Computed values

Si substituting for Co at the coincidence interface of Si-terminated CoSi2(111) with two sheets of graphene, 1.10 nm² per antisite atom, surface-cell ratio 3:7, rotation angle 10.9°, 0.1% and 0.1% strain applied to graphene
functional: r2SCAN+rVV10
remark: not checked against measurements; an idealized interface, with no sites tried inside the graphene
free-surface segregation energy from a substitutional site in bulk CoSi2 (negative if bound) (antisite atom on the CoSi2 fracture surface): -1.34 eV

substitutional Al on the Si site at the Si-terminated CoSi2(111)/β-Si3N4(0001) coincidence interface, 1 solute per 0.49 nm², 4:1 surface unit cell match, twist angle 0°, Si3N4 strain -1.2% and -1.2%
functional: r2SCAN
remark: not checked against measurements; an idealized interface, with no sites tried inside the Si3N4; the fracture surfaces are metastable
free-surface segregation energy from a substitutional site in bulk CoSi2 (negative if bound) (solute on the CoSi2 fracture surface): -0.05 eV

Al substituting for Co at the coincidence interface of Si-terminated CoSi2(111) with Ta-terminated WC-type TaN(0001), 1 solute per 0.86 nm², 7:12 surface unit cell match, twist angle 10.9°, TaN strain -2.2% and -2.2%
functional: r2SCAN
remark: not checked against measurements; an idealized interface, with no sites tried inside the TaN; the conductor would break within itself first
free-surface segregation energy from a substitutional site in bulk CoSi2 (negative if bound) (solute on the CoSi2 fracture surface): -1.76 eV

Cl substituting for Co at the coincidence interface of Si-terminated CoSi2(111) with Ru(0001), A = 0.86 nm² per solute, coincidence lattice of 7:13 surface meshes, azimuthal rotation 5.2°, Ru strained by 2% and 2%
functional: r2SCAN
remark: not checked against measurements; an idealized interface, with no sites tried inside the Ru; the conductor would break within itself first
free-surface segregation energy from a substitutional site in bulk CoSi2 (negative if bound) (solute on the CoSi2 fracture surface): -4.04 eV

Si substituting for Co at the coincidence interface of Si-terminated CoSi2(111) with Si-terminated 3C-SiC(111), one antisite atom per 1.10 nm², matched at 9:13 surface cells, rotated by 13.9°, SiC strained by 1.5% and 1.5%
functional: r2SCAN
remark: not checked against measurements; an idealized interface, with no sites tried inside the SiC
free-surface segregation energy from a substitutional site in bulk CoSi2 (negative if bound) (antisite atom on the CoSi2 fracture surface): -1.63 eV

Al substituting for Co at the coincidence interface of Si-terminated CoSi2(111) with Ti(0001), A = 0.86 nm² per solute, coincidence lattice of 7:12 surface meshes, azimuthal rotation 10.9°, Ti strained by -2.2% and -2.2%
functional: r2SCAN
remark: not checked against measurements; an idealized interface, with no sites tried inside the Ti; the partner has distorted; the fracture surfaces are metastable; the host has moments that may be an artifact; the interface was relaxed in a higher electronic state; the conductor would break within itself first
free-surface segregation energy from a substitutional site in bulk CoSi2 (negative if bound) (solute on the Ti fracture surface): -2.08 eV

Cl substituting for Co at the coincidence interface of Si-terminated CoSi2(111) with bcc Ta(110), A = 1.22 nm² per solute, coincidence lattice of 5:8 surface meshes, azimuthal rotation 24.7°, Ta strained by 0.5% and -1.5%
functional: r2SCAN
remark: not checked against measurements; an idealized interface, with no sites tried inside the Ta; the conductor would break within itself first
free-surface segregation energy from a substitutional site in bulk CoSi2 (negative if bound) (solute on the Ta fracture surface): -5.42 eV